Computed values

- trigonal MgZn$_{3}$O$_{4}$ (No. 156), neutral vacancy on the Zn sublattice (site 6 of 6), supercell size: 48 atoms: PBEsol mean outward NN displacement Δr around the defect 0.279 angstrom, maximum host-atom displacement 0.301 angstrom
- β-V2N (P-31m), neutral N vacancy (site 2 of 2), 27-atom cell: PBEsol mean outward NN displacement Δr around the defect -0.014 angstrom, maximum host-atom displacement 0.024 angstrom
- tetragonal SnGeSi$_{14}$ (No. 111), neutral Ge antisite on the Si site (site 4 of 5), supercell size: 32 atoms: PBEsol mean outward NN displacement Δr around the defect 0.037 angstrom, maximum host-atom displacement 0.038 angstrom
- tetragonal Bi$_{2}$O$_{2}$Se (No. 139), neutral vacancy on the Se sublattice, supercell size: 25 atoms: PBE mean outward NN displacement Δr around the defect 0.012 angstrom, maximum host-atom displacement 0.049 angstrom
- Ni2Al5 (C2/m), neutral Al vacancy (next to 8 Al and 5 Ni), 28-atom cell: PBEsol mean outward NN displacement Δr around the defect -0.048 angstrom, maximum host-atom displacement 0.519 angstrom
- triclinic SiO$_{2}$ (No. 1), neutral vacancy on the O sublattice (site 7 of 8), supercell size: 24 atoms: r²SCAN mean outward NN displacement Δr around the defect -0.210 angstrom, maximum host-atom displacement 0.385 angstrom
- NiCo2Ge2 (P3m1), neutral Co vacancy (next to 3 Co, 6 Ge and 2 Ni), 30-atom cell: LDA mean outward NN displacement Δr around the defect -0.008 angstrom, maximum host-atom displacement 0.074 angstrom
- monoclinic Ge$_{3}$Sn$_{3}$N$_{8}$ (No. 5), neutral vacancy on the N sublattice (site 2 of 4), supercell size: 28 atoms: PBEsol mean outward NN displacement Δr around the defect -0.137 angstrom, maximum host-atom displacement 0.310 angstrom
- ZrTi5N6 (C2/m), neutral Ti vacancy (site 2 of 3), 36-atom cell: PBEsol mean outward NN displacement Δr around the defect 0.072 angstrom, maximum host-atom displacement 0.125 angstrom
- orthorhombic HfPtSi (No. 62), neutral Si antisite on the Pt site, supercell size: 24 atoms: PBE mean outward NN displacement Δr around the defect -0.015 angstrom, maximum host-atom displacement 0.227 angstrom
- γ-MgH2 (Pbcn), neutral H vacancy, 24-atom cell: r²SCAN mean outward NN displacement Δr around the defect 0.010 angstrom, maximum host-atom displacement 0.047 angstrom
- spinel Sc$_{2}$MnSe$_{4}$, neutral vacancy on the Se sublattice, supercell size: 28 atoms: PBE (remark: doubtful: a reported test of magnetic order or of stability may not show what is said of it) mean outward NN displacement Δr around the defect 0.781 angstrom, maximum host-atom displacement 2.007 angstrom
- rhombohedral Cd$_{3}$HgSe$_{4}$ (No. 160), neutral vacancy on the Hg sublattice, supercell size: 32 atoms: PBEsol mean outward NN displacement Δr around the defect -0.225 angstrom, maximum host-atom displacement 0.289 angstrom
- zinc-blende InSb (F-43m), neutral In vacancy, 32-atom cell: PBE mean outward NN displacement Δr around the defect -0.432 angstrom, maximum host-atom displacement 0.432 angstrom
- trigonal TiSnSe$_{4}$ (No. 164), neutral vacancy on the Se sublattice (next to 3 Ti), supercell size: 24 atoms: PBE+D3(BJ) mean outward NN displacement Δr around the defect 0.283 angstrom, maximum host-atom displacement 0.297 angstrom
- Ni2CuAl3 (P4mm), neutral Cu-on-Al antisite (next to 8 Al, 1 Cu and 5 Ni), 24-atom cell: PBEsol mean outward NN displacement Δr around the defect -0.023 angstrom, maximum host-atom displacement 0.111 angstrom
- SnGe7 (P-43m), neutral Sn vacancy, 32-atom cell: PBE mean outward NN displacement Δr around the defect -0.425 angstrom, maximum host-atom displacement 0.425 angstrom
- rhombohedral ScTaC$_{2}$ (No. 166), neutral vacancy on the Sc sublattice, supercell size: 28 atoms: PBEsol mean outward NN displacement Δr around the defect 0.053 angstrom, maximum host-atom displacement 0.058 angstrom
- rhombohedral Li$_{5}$Sn$_{2}$ (No. 166), neutral vacancy on the Li sublattice (next to 4 Li and 4 Sn), supercell size: 28 atoms: r²SCAN mean outward NN displacement Δr around the defect -0.197 angstrom, maximum host-atom displacement 0.417 angstrom
- monoclinic In$_{2}$Ga$_{2}$AlP$_{5}$ (No. 8), neutral P antisite on the Ga site (site 1 of 2), supercell size: 30 atoms: PBEsol mean outward NN displacement Δr around the defect 0.034 angstrom, maximum host-atom displacement 0.138 angstrom
- tetragonal In$_{3}$P$_{2}$As (No. 119), neutral vacancy on the As sublattice, supercell size: 30 atoms: PBEsol mean outward NN displacement Δr around the defect -0.364 angstrom, maximum host-atom displacement 0.438 angstrom
- Si2CGe (P3m1), neutral C vacancy, 36-atom cell: PBE mean outward NN displacement Δr around the defect -0.253 angstrom, maximum host-atom displacement 1.579 angstrom
- CaF2-type NiSi$_{2}$, neutral Si antisite on the Ni site, supercell size: 24 atoms: LDA mean outward NN displacement Δr around the defect 0.078 angstrom, maximum host-atom displacement 0.078 angstrom
- trigonal ZrSnS$_{3}$Se (No. 156), neutral vacancy on the Se sublattice, supercell size: 24 atoms: r2SCAN+D3(BJ) mean outward NN displacement Δr around the defect -0.002 angstrom, maximum host-atom displacement 0.645 angstrom
- PtCu5 (Cmmm), neutral Pt vacancy, 36-atom cell: r²SCAN mean outward NN displacement Δr around the defect -0.055 angstrom, maximum host-atom displacement 0.073 angstrom
- beta1-Cu$_{3}$Al (No. 225), neutral Al antisite on the Cu site (next to 8 Cu), supercell size: 32 atoms: PBE mean outward NN displacement Δr around the defect -0.003 angstrom, maximum host-atom displacement 0.037 angstrom
- tetragonal ZrTiO$_{4}$ (No. 119), neutral vacancy on the O sublattice (next to 2 Ti and 1 Zr), (001)-oriented, in-plane biaxial strain of +1.6%, supercell size 30 atoms: PBE mean outward NN displacement Δr around the defect 0.210 angstrom, maximum host-atom displacement 0.251 angstrom
- triclinic Sb$_{4}$SeTe$_{5}$ (No. 1), neutral vacancy on the Sb sublattice (site 3 of 4), supercell size: 30 atoms: PBE mean outward NN displacement Δr around the defect -0.004 angstrom, maximum host-atom displacement 0.182 angstrom
- monoclinic Si$_{5}$GeN$_{8}$ (No. 6), neutral vacancy on the N sublattice (site 7 of 8), supercell size: 42 atoms: PBE mean outward NN displacement Δr around the defect -0.064 angstrom, maximum host-atom displacement 0.165 angstrom
- tetragonal Hf$_{2}$GeSiTe$_{2}$ (No. 115), neutral Ge antisite on the Si site, supercell size: 24 atoms: PBEsol mean outward NN displacement Δr around the defect 0.023 angstrom, maximum host-atom displacement 0.030 angstrom
- triclinic Ga$_{2}$AlAs$_{3}$ (No. 1), neutral As antisite on the Al site (site 2 of 2), supercell size: 24 atoms: PBE mean outward NN displacement Δr around the defect 0.112 angstrom, maximum host-atom displacement 0.153 angstrom
- Ga3Al3AsSb5 (P1), neutral As-on-Sb antisite (site 3 of 5), 24-atom cell: LDA mean outward NN displacement Δr around the defect -0.126 angstrom, maximum host-atom displacement 0.150 angstrom